Simulation summary

At the HSE06 level, a Mo dopant on an Al site (MoAl) in wurtzite AlN (No. 186) (charge 0, spin 1/2, about Cs symmetry, nucleus: Al with 4 N at 1.87 to 1.91 Å, 2.84 Å from the atom with the most spin, mean of 2 alike) (remark: the ground state is unsure; the isotropic part lacks core polarization) shows a ²⁷Al isotropic hyperfine coupling constant of 18.1 MHz and an axial part b of the aluminum-27 hyperfine interaction (A∥ = A_iso + 2b) of 0.81 MHz.
According to DD-PBE0 on HSE06 geometries, N on O's site next to W on Hf's site in HfZrO4 (Pc) (polar orthorhombic phase, Hf and Zr in alternate (001) planes, charge 0, spin 1/2, on the O site with 2 Hf and 1 Zr at a mean 2.11 Å, about C1 symmetry, nucleus: O with 1 Hf at 2.02 Å and 2 Zr at 2.03 to 2.14 Å, 2.77 Å from the atom with the most spin) has a ¹⁷O Fermi contact term of -21.2 MHz, a ¹⁷O anisotropic HFCC A_aniso (A∥ = A_iso + 2A_aniso) of -2.44 MHz and a local spin population from Voronoi analysis of 0.025 electrons.
According to r2SCAN, O-vacancy defect near the interface of an amorphous ZrO2 film on amorphous SiO2 (3.0 Å from interface 2 in a-ZrO2, coordinated by 4 Zr) (remark: one site in one model; a metastable level in HSE06; the glass itself may hold the carrier; the same calculation in HSE06 missed its lab check) has a (+1/0) charge transition level above the VBM of amorphous ZrO2 of 3.60 eV.
According to BEEF-vdW on rescaled rev-vdW-DF2 geometries, subsurface interstitial O under the Ni/Si-terminated NiSi(010) surface (axes b < a < c, the most weakly bound atom of an adsorbed layer of 10.4 O atoms/nm² (6 per cell), with the others left on the surface, most stable site 2.15 to 4.3 Å deep) (remark: the same calculation in rev-vdW-DF2 missed its lab check on pure metals) has a relative energy vs. surface O of 3.21 eV.
At the r2SCAN level, an O atom (bonded to 2 In and 1 Ga; 2.85 Å from the defect) at interstitial H (charge +1; as a hydroxyl; nearest metals Ga at 2.5 Å, In at 2.6 Å, In at 2.7 Å, In at 2.8 Å and In at 2.8 Å) in In-Ga-Zn oxide (amorphous, 3:2:1 metal atomic ratio) (remark: not checked against measurements; a learned potential made the glass; without the cell's charged background, about 0.2 eV higher per unit of positive charge; with the core hole its sign may differ) shows an initial-state O 1s core-level shift (CLS) from the mean O binding energy in the defect-free film of -0.03 eV and a change in the atom's initial-state O 1s binding energy on introducing the defect of 0.61 eV.
According to r2SCAN+rVV10, a Zn atom (in C2H5Zn; bonded to C, and to 2 O of the surface) of reacted ZnEt2 (split into C2H6OZn (with OH from the slab, on O) and C2H5 (on Ge)) on (2×1)-reconstructed Ge(100) surface with one Ge–OH and one Ge–H per dimer, all Ge–OH on the same side of the row (surface concentration Γ = 0.78 nm⁻²) (remark: other products may be lower) has a bonded Zn–C distance of 1.93 Å, a smallest r(Zn–O) to a substrate atom of 1.84 Å, a longest Zn–O(surf) bond length of 2.14 Å and a height h above the top non-H atom of the adsorbate-free slab of 0.6 Å.
At the rev-vdW-DF2//r2SCAN+rVV10 level, NO on Si(111) terminated by one Cl atom per surface Si atom (coverage 0.87 per nm², reacted: its N on 2 Si, its O on 1 Si, inserted into a surface bond, and in the surface 1 Si-Si bond opened) (remark: not checked against measurements; other products may be lower) shows a reaction energy for chemisorption from the gas, with reaction at the surface (negative = exothermic) of -0.18 eV.
According to transition-state theory with Eckart tunneling on PW6B95-D3(BJ)//ωB97X-D3(BJ), the gas-phase abstraction SiH2Cl2 + GeH3 → SiH2Cl + GeH3Cl has a log₁₀ of the second-order rate constant (cm³ molecule⁻¹ s⁻¹) in the infinite-pressure limit at 100 °C of -24.9, a log₁₀ of the second-order rate constant (cm³ molecule⁻¹ s⁻¹) in the infinite-pressure limit at 200 °C of -22.4, a log₁₀ of the second-order rate constant (cm³ molecule⁻¹ s⁻¹) in the infinite-pressure limit at 300 °C of -20.8 and a log₁₀ of the second-order rate constant (cm³ molecule⁻¹ s⁻¹) in the infinite-pressure limit at 400 °C of -19.6.
At the harmonic transition-state theory on r2SCAN+rVV10//rev-vdW-DF2 level, HCHO* → HCO* + H* on acac-precovered Ir(111) (3.1 acac/nm²) (1.61 nm² cell, acac: acetylacetonate) (remark: the same calculation in rev-vdW-DF2 missed its lab check on clean surfaces' barriers; the layer has a lower arrangement that the search missed; the layer rearranges into a higher form than its reference, and a lower one may exist; the search may have missed a lower arrangement of the layer; any barrier to entering the layer is left out; the saddle is mainly another motion than the bond's breaking) shows a common logarithm of the reaction probability per surface collision from the gas phase at 300 °C, layer blocking not included of 0.0.
At the PBEsol on HSE06 geometries level, the complex formed by a Zn dopant on an Al site and a Zn dopant on an Al site (ZnAl–ZnAl) in corundum (Al2O3) (charge +1, spin 3/2, about C1 symmetry, nucleus: Al with 6 O at 1.83 to 1.98 Å, 1.95 Å from the atom with the most spin) (remark: the ground state is unsure) shows an e²qQ/h of ²⁷Al of 2.85 MHz and a local spin population from Voronoi analysis of -0.006 electrons.
According to rev-vdW-DF2, CO adsorbed on Si-terminated NiSi2(111) precovered with 15.6 Si per nm² (1.15 nm² cell) has a C–O bond distance in the adsorbate of 1.14 Å.
At the PBEsol on HSE06 geometries level, the complex formed by a Mg dopant on a Si site and a N dopant on a C site (MgSi–NC) in 4H-SiC (4H polytype, charge +1, spin 1, on the hexagonal site of C and the quasi-cubic site of Si, about Cs symmetry, nucleus: Si with 4 C at 1.85 to 1.88 Å, 1.85 Å from the atom with the most spin, mean of 2 alike, the higher in isotropic coupling's size of 2 such) (remark: the isotropic part lacks core polarization) shows an isotropic ²⁹Si hyperfine parameter A_iso of 8.28 MHz and a b(²⁹Si) (A∥ = a + 2b) of 0.23 MHz.
According to HSE06, the C interstitial (C_i) in β-Ga2O3 (No. 12) (charge +1, spin 1/2, about C1 symmetry, nucleus: Ga with 6 O at 1.92 to 2.07 Å, 2.68 Å from the atom with the most spin) (remark: this charge is never the stable one; the isotropic part lacks core polarization) has an isotropic hf interaction constant a of ⁶⁹Ga of 196 MHz and an axial hyperfine coupling constant b of ⁶⁹Ga (with A∥ = a + 2b) of 5.69 MHz.
At the LAK on r2SCAN geometries level, an O atom (bonded to 4 In; 2.60 Å from the defect) at interstitial H (charge +1; as a hydroxyl; nearest metals Zn at 2.5 Å, In at 2.7 Å, In at 2.8 Å, In at 2.8 Å and In at 3.4 Å) in In-Ga-Zn oxide (amorphous, 10:1:1 metal atomic ratio) (remark: such values missed their lab check; a learned potential made the glass) shows a ¹⁷O quadrupole coupling constant (C_Q) of 2.56 MHz.
According to LAK ΔSCF on r2SCAN geometries, an O atom (of a hydroxyl; neighbours Ga at 1.87 Å (which has 5 O), Ga at 2.14 Å (5 O); H at 0.971 Å; 0.97 Å from the defect) at interstitial H (charge -1; as a hydroxyl; nearest metals Ga at 2.3 Å, Ga at 2.8 Å, Ga at 2.8 Å, Ga at 2.8 Å and Ga at 3.2 Å) in amorphous In-Ga-O with In:Ga = 1:5 (remark: a learned potential made the glass; the structure isn't a minimum in HSE06; metals trap two of the electrons, and in HSE06 such forms are almost never as stable as charge +1; without the cell's charged background, about 0.2 eV higher per unit of positive charge) has an O 1s core-level shift (CLS) from the mean O binding energy in the pristine film of 1.14 eV.
According to RPBE on rescaled r2SCAN geometries, the Ru-O complex (substitutional Ru and off-center substitutional O on two Ni sites) in intermetallic NiAl (No. 221) (CsCl-type structure, 108-site supercell, pair separation 4.34 Å, ideal site separation 4.96 Å, 1 shared host neighbour(s), O coordinated by 4 Al and 1 Ni) (remark: not checked against measurements; may include binding to the vacancy beside O) has a binding energy (positive for attraction) of 0.039 eV.
According to RPBE on r2SCAN+rVV10 geometries, a shorted capacitor of wurtzite Zn0.67Mg0.33O (0001) between Ir-ended IrAl(001) electrodes (8 cation planes thick, ordered alloy with zigzag chains of the rarer cation, CsCl-type IrAl strained to fit the film, abrupt single-domain model) (remark: the same calculation in r2SCAN+rVV10 missed its lab check; the electrode is strained by up to 6.2%; a band edge is near the Fermi level in r2SCAN+rVV10, so carriers may spill into the film; includes any change in the interface's bonding) has an n-type Schottky barrier for P away from the electrode relative to P toward it of -0.75 eV.
At the r2SCAN level, an O atom (bonded to 2 In and 1 Zn; 2.82 Å from the defect) at an O vacancy (charge +2; the missing O was bonded to 2 In and 2 Zn; nearest metals Zn at 2.4 Å, In at 2.6 Å, Zn at 2.6 Å, In at 2.7 Å and In at 3.3 Å) in In-Ga-Zn oxide (amorphous, 5:1:3 metal atomic ratio) (remark: not checked against measurements; a learned potential made the glass; includes a lasting rearrangement of the glass; without the cell's charged background, about 0.2 eV higher per unit of positive charge; with the core hole its sign may differ) shows an initial-state O 1s core-level shift (CLS) from the mean O binding energy in the defect-free film of -0.35 eV and a change in the atom's initial-state O 1s binding energy on introducing the defect of 0.03 eV.
According to PBEsol + non-self-consistent spin-orbit coupling on rescaled r2SCAN geometries, a freestanding nanowire (growth direction [10-10], diameter 0.74 nm) of intermetallic Pd2Al3 (No. 164) (20 atoms/cell, cell formula Al12Pd8, 300 K, I ∥ wire axis) (remark: not checked against measurements; partly reconstructed from the ideal cut; a lower structure may have been missed; very sensitive to the Fermi level) has a ballistic conductance at E − E_F = -0.2 eV of 1.32 G₀, a ballistic conductance at E − E_F = -0.1 eV of 1.20 G₀, a ballistic conductance at E − E_F = +0.1 eV of 3.16 G₀ and a ballistic conductance at E − E_F = +0.2 eV of 2.56 G₀.
According to PBEsol, the band of the bend of OH bonded to Si (the highest in wavenumber of 3 such; one mode per cell) at the reacting site after the step Si-O-H* + HfCl4 → Si-O-HfCl3* + HCl (earlier: SiCl4 binds at O-H and loses Cl as HCl, then H2O replaces the grafted group's Cl with OH, releasing HCl (three times)) on α-cristobalite SiO2(101) with a single-silanol density of 4.9 nm⁻² (supercell cross-section 1.6 nm²) (remark: not checked against measurements; the product may have lower forms; rough, from few k-points) has a sum of the two in-plane components of the infrared intensity per cell of 110 km/mol.
At the r2SCAN level, Si3Ge (P-4m2) with Ga on 0.694% of the Si sites (2.5×10²⁰ cm⁻³) (ordered alloy, periodic array of neutral dopants, site beside 2 Si and 2 Ge, at the undoped r2SCAN lattice, site symmetry mm2, no spin-orbit coupling) (remark: not checked against measurements; another form is close in energy, and other methods may prefer it) shows a VBM shift upon doping, with host-core alignment of 0.060 eV, a band-unfolding weight of the VBM state of 92 %, a Ga-projected weight of the valence-band edge of 2.6 %, a dopant-induced CB edge shift (host-core reference) of 0.019 eV, a retained spectral weight at the conduction band minimum (CBM) of 100 % and a percentage contribution of gallium to the conduction band minimum (CBM) of 0.4 %.
At the r2SCAN+rVV10 level, a C atom (in C10H24N3W; bonded to 3 H and C; 2.3 Å above the adsorbate-free surface's top heavy atom; one of 3 alike) of the adsorbed product of the step O-H* + W(NtBu)2(NMe2)2 → O-W(NtBu)2(NMe2)* + HNMe2 on OH-terminated m-HfO2(-111) (terminal OH: 2.3 nm⁻², bridging OH: 2.3 nm⁻²) (surface concentration Γ = 0.76 nm⁻²) (remark: the product may have lower forms) shows a bonded C–H distance of 1.09 Å and a bonded C–C distance of 1.53 Å.
According to HSE06 on r2SCAN geometries, a Zn atom (bonded to 4 O; 3.96 Å from the defect) at an O vacancy (charge 0; the missing O was bonded to 1 In and 2 Zn; nearest metals Zn at 1.6 Å, Zn at 1.7 Å, In at 1.8 Å, Zn at 2.8 Å and In at 3.0 Å) in In-Ga-Zn oxide (amorphous, 1:1:4 metal atomic ratio) (remark: such values missed their lab check; a learned potential made the glass) has a ⁶⁷Zn quadrupole coupling constant (C_Q) of -34.9 MHz.
At the rev-vdW-DF2 level, the reaction NiCp2(g) → Ni(s) + 15/2 C(s) + 5/2 CH4(g) (remark: this method missed its lab check, putting depositions too far uphill) shows an electronic reaction energy ΔE_r of -5.53 eV, a Gibbs reaction energy at 200 °C, all gases at 1 bar each of -6.18 eV, a Gibbs reaction energy at 300 °C, all gases at 1 bar each of -6.31 eV and a Gibbs reaction energy at 400 °C, all gases at 1 bar each of -6.42 eV.
At the ωB97M-V/SMD//B3LYP-D4 with no outer waters level, the aqueous species Mn(C10H12N2O8)(H2O)²⁻ (pentagonal bipyramidal, sextet, ligand bound by 2 amine N and 4 carboxyl O; ligand, in any protonation state: ethylenediaminetetraacetate) shows an IAO-derived charge on the manganese atom of 1.40 e, an intrinsic atomic orbital charge on the ethylenediaminetetraacetate ligand of -3.44 e, an IAO fragment charge of coordinated H2O of 0.04 e, an IAO charge on the most positive H of 0.421 e and an unpaired spin population on the Mn atom of 4.77.
At the rev-vdW-DF2 level, SiH4 on MnP-type RhSi(011) (axes b < a < c), Si termination, precovered with 12.6 Si per nm² (cell cross-section 1.58 nm^2) (remark: this method missed its lab check on clean surfaces; the search may have missed a lower arrangement of the layer) shows an adsorbate binding energy (negative = attractive) of -0.26 eV.
According to r2SCAN, polar o-Hf0.25Zr0.75O2 with 3.12% of the cations replaced by Si (stress-free cell, one SQS of composition Zr24Hf7SiO64, uniform +P to -P reversal, polar ↔ spacer layers) (remark: not checked against measurements; another path to the same state is lower) has a polarization switching barrier of 51.8 meV per formula unit.
At the DD-r2SCAN + one-dimensional multiphonon theory with HSE06 coupling level, a vacant O site (VO) in rock-salt MgO (total magnetic moment 1 μB for q = +1 and 0 μB for q = 0) (remark: other routes probably dominate; such values missed their lab check badly, and real capture can be far faster) shows a direct multiphonon electron capture cross-section at 300 K, charge state +1 of 4.7e-21 cm².
According to r2SCAN, cleavage fracture on (210) planes in ZrN (zirconium nitride) (No. 225) (interlayer spacing 1.03 Å at the cut, mixed Zr/N termination on both faces) (remark: r2SCAN probably overstates the clean faces' magnetism) has a largest magnetic moment on any atom after rigid separation by 1.9 Å of 0.11 Bohr magnetons, a largest magnetic moment on any atom after rigid separation by 2.6 Å of 0.13 Bohr magnetons, a largest magnetic moment on any atom after rigid separation by 3.6 Å of 0.13 Bohr magnetons and a largest local moment μ_max in the unrelaxed, widely separated halves of 0.12 Bohr magnetons.
At the r2SCAN-D4//ωB97X-D3(BJ) level, the gas-phase ligand exchange CpNi(allyl) + SiCl4 → CpNiCl + SiCl3CH2CHCH2 (remark: not checked against measurements) shows a Δ_rH(298 K) of 35.9 kJ mol⁻¹.
According to r2SCAN + T-matrix and Boltzmann transport, Pb on Zn's site in ZnInGaO4 (R3m) (ordered model, charge +2, no free-carrier scattering, averaged over directions) (remark: this method missed its lab check on dopants that give free carriers; the defect's scattering is probably a little low; the real, disordered material conducts heat much less well) has a number density of defects degrading the 300 K lattice thermal conductivity by 10% of 1.4e+19 cm^-3 and a number density of defects degrading the 300 K lattice thermal conductivity by 50% of 3.4e+20 cm^-3.
At the PW6B95-D3(BJ)//ωB97X-D3(BJ) level, the prereaction complex for the ligand exchange VCl4(g) + AlH(CH3)2(g) → VHCl3(g) + Al(CH3)2Cl(g) (doublet state) (remark: not checked against measurements) shows an enthalpy change from the free reactants at 298 K of -26.7 kJ mol⁻¹.